| Compound | Symmetry | Case | Theory | Remark | Work function [eV] |
|---|---|---|---|---|---|
| Ni2In3 | P-3m1 | (11-20) surface, 4.4 Å film | HSE | doubtful: the k-mesh, or the interpolation on it, may be too coarse | 4.29 |
| CrPt5 | - | (010)-cut slab, roughly 12 angstroms thick | HSE | - | 5.37 |
| Co3CuAl2 | P4mm | (110) surface, 3.9 Å film | r2SCAN+rVV10 | - | 4.55 |
| MgTaRh2 | I4/mmm | (100) surface, 6.3 Å film | GGA-PBEsol | - | 4.45 |